First-principles data

crystal  functional  remark  electron barrier [eV]  hole barrier [eV]
Im-3m Na(111) on P63mc AlN(0001)A, fit 3  r2SCAN+rVV10 with HSE06 band edges  this method failed a lab check: a barrier's change between two metals on one substrate  2.31  3.33
SrBi₂O₄(100) [C2/m] covered by LuMg(110) [Pm3̄m]  r2SCAN+rVV10 with HSE06 band edges  this method failed a lab check: a barrier's change between two metals on one substrate  0.560  2.97
BaWO₄(001) [I4₁/a] covered by Ag(100) [Fm3̄m]  r2SCAN+rVV10 with HSE06 band edges  this method failed a lab check: a barrier's change between two metals on one substrate  1.72  4.50
I4/m Ta4N5(001) on Ia-3 Sc2O3(100)  r2SCAN+rVV10 with HSE06 band edges  this method failed a lab check: a barrier's change between two metals on one substrate  1.06  4.62